palladium substituting for aluminum at the (211) twin boundary in θ-CuAl2 (Al substitutional site, 0.7 Å off the boundary plane, 1 solute/0.74 nm²) was studied in DFT (r2SCAN) (remark: not checked against measurements), where its segregation energy from a substitutional site in bulk CuAl2 (negative if bound) equals -0.68 eV.